With rev-vdW-DF2, we obtain for an ordered monolayer of the alcohol C18H38O (R-OH → RO* + ½ H2, R = octadecyl) on unmodified TiN (100) surface (coverage 3.2 molecules nm⁻², 2 per surface cell) (remark: this kind of calculation missed its lab check; such tilts were far too large) an average cant angle of the tails, measured from the surface normal of 56 degrees.
Calculations on an ordered monolayer of the sulfonic acid C8H18O3S (R-SO3H → RSO3* + ½ H2, R = octyl) on clean Rh(111) single-crystal surface (coverage 4.6 molecules nm⁻², 2 per surface cell) with rev-vdW-DF2 (remark: this kind of calculation missed its lab check; such tilts were far too large) yield an average cant angle of the tails, measured from the surface normal of 37 degrees.
Calculations on an ordered monolayer of the carboxylic acid C7H5F9O2 (R-COOH → RCOO* + ½ H2, R = 1H,1H,2H,2H-perfluorohexyl) on unmodified NiAl (110) surface (coverage 2.47 molecules nm⁻², 2 per surface cell) with rev-vdW-DF2 (remark: this kind of calculation missed its lab check; such tilts were far too large) yield an average cant angle of the tails, measured from the surface normal of 61.5 degrees.
Calculations on an ordered monolayer of the thiol C10H5F17S (R-SH → RS* + ½ H2, R = 1H,1H,2H,2H-perfluorodecyl) on bare CoSi2(111), ending in a Si-Co-Si trilayer (coverage 2.34 molecules nm⁻², 2 per surface cell) with rev-vdW-DF2 (remark: this kind of calculation missed its lab check; such tilts were far too large) yield an average cant angle of the tails, measured from the surface normal of 52.5 degrees.
With rev-vdW-DF2, we obtain for an ordered monolayer of the thiol C10H5F17S (R-SH → RS* + ½ H2, R = 1H,1H,2H,2H-perfluorodecyl) on clean Nb(110) single-crystal surface (coverage 3.72 molecules nm⁻², 2 per surface cell) (remark: this kind of calculation missed its lab check; such tilts were far too large) an average cant angle of the tails, measured from the surface normal of 28.5 degrees.
With rev-vdW-DF2, we obtain for an ordered monolayer of the thiol C6H6S (R-SH → RS* + ½ H2, R = phenyl) on bare Ni(111) (4.81 molecules per nm², 2 per cell) (remark: this kind of calculation missed its lab check; such tilts were far too large) an average cant angle of the tails, measured from the surface normal of 26 degrees.
Calculations on an ordered monolayer of the thiol C7H8S (R-SH → RS* + H*, R = benzyl, H* on a surface anion) on bare monoclinic HfO2(001) (3.79 molecules per nm², 2 per cell) with rev-vdW-DF2 (remark: this kind of calculation missed its lab check; such tilts were far too large) yield an average cant angle of the tails, measured from the surface normal of 36 degrees.
Calculations on an ordered monolayer of the phosphonic acid C12H27O3P (R-PO(OH)2 → RPO3H* + H*, R = dodecyl, H* on a surface anion) on bare tetragonal SrTiO3(001), TiO2-ended (coverage 4.95 molecules nm⁻², 3 per surface cell) with rev-vdW-DF2 (remark: this kind of calculation missed its lab check; such tilts were far too large; a proton has passed between the heads, so the equation gives their average form) yield an average cant angle of the tails, measured from the surface normal of 30.3 degrees.
Calculations on an ordered monolayer of the sulfonic acid C6H6O3S (R-SO3H → RSO3* + H*, R = phenyl, H* on a surface anion) on unmodified AlN (101̄0) surface (coverage 2.59 molecules nm⁻², 2 per surface cell) with rev-vdW-DF2 (remark: this kind of calculation missed its lab check; such tilts were far too large) yield an average cant angle of the tails, measured from the surface normal of 59.5 degrees.
Calculations on an ordered monolayer of the phosphonic acid C6H6F9O3P (R-PO(OH)2 → RPO3H* + H*, R = 1H,1H,2H,2H-perfluorohexyl, H* on a surface anion) on uncoated wurtzite-phase ZnO (101̄0) (coverage 2.39 molecules nm⁻², 2 per surface cell) with rev-vdW-DF2 (remark: this kind of calculation missed its lab check; such tilts were far too large) yield an average cant angle of the tails, measured from the surface normal of 62.5 degrees.
Calculations on an ordered monolayer of the carboxylic acid C13H10O2 (R-COOH → RCOO* + ½ H2, R = biphenyl-4-yl) on unmodified RuAl (110) surface (coverage 3.99 molecules nm⁻², 2 per surface cell) with rev-vdW-DF2 (remark: this kind of calculation missed its lab check; r2SCAN+rVV10's magnetism here may be an artefact; such tilts were far too large) yield an average cant angle of the tails, measured from the surface normal of 12 degrees.
With rev-vdW-DF2, we obtain for an ordered monolayer of the sulfonic acid C18H38O3S (R-SO3H → RSO3* + ½ H2, R = octadecyl) on bare Ta(110) (3.72 molecules per nm², 2 per cell) (remark: this kind of calculation missed its lab check; such tilts were far too large) an average cant angle of the tails, measured from the surface normal of 48 degrees.
Calculations on an ordered monolayer of the thiol C6HF5S (R-SH → RS* + ½ H2, R = pentafluorophenyl) on clean Ag(111) single-crystal surface (coverage 3.97 molecules nm⁻², 2 per surface cell) with rev-vdW-DF2 (remark: this kind of calculation missed its lab check; without the metal adatoms that real thiolates bind; such tilts were far too large) yield an average cant angle of the tails, measured from the surface normal of 23.5 degrees.
With rev-vdW-DF2, we obtain for an ordered monolayer of the sulfonic acid C18H38O3S (R-SO3H → RSO3* + ½ H2, R = octadecyl) on clean Al(111) single-crystal surface (coverage 4.15 molecules nm⁻², 2 per surface cell) (remark: this kind of calculation missed its lab check; such tilts were far too large) an average cant angle of the tails, measured from the surface normal of 43 degrees.